Calculated properties

| Compound | Symmetry | Case | Theory | Result |
|---|---|---|---|---|
| orthorhombic ordered Cs0.25K0.5Li0.25Cl | Cmmm, No. 65 | - | HSE06 | formation energy -2.0 eV per atom |
| monoclinic TlHfS2Cl | P21/m, No. 11 | -3% uniaxial strain along [010] | GW (G0W0 from HSE06) | calculated band gap 2.6 eV |
| cubic Ta3Ru | Pm-3n, No. 223 | - | PBEsol | density of states within about 0.2 eV of the Fermi level 0.631 states/eV per atom |
| ScTi | Pmma | - | PET-OMAD-S (machine-learned potential) | shear modulus (Hill average) 25.91 GPa; Young's modulus (Hill average) 68.88 GPa; highest zone-centre vibration of the computed cell 255.8 cm⁻¹; energy of mixing from Ti and Sc in the P63/mmc structure 75.68 meV/atom; Poisson's ratio (Hill average) 0.330; longitudinal speed of sound in a polycrystal 5.118 km/s |